SrCuGa in P213
functional: r2SCAN meta-GGA
Sr-site Vzz: -1.03 ×10²¹ V/m²
strontium electric field gradient (EFG) asymmetry parameter: 0.00
size of the Sr NMR quadrupolar coupling CQ: 7.58 MHz
highest-frequency Sr NQR line: 1.26 MHz
Cu-site Vzz: 4.91 ×10²¹ V/m²
copper electric field gradient (EFG) asymmetry parameter: 0.00

PtSnO₄ in No. 109
functional: r2SCAN meta-GGA
band gap pressure coefficient: 23.7 meV/GPa
calculated ∂Eg/∂(ln V): -5.42 eV
calculated aV (lowest direct gap): -5.47 eV
B: 229 GPa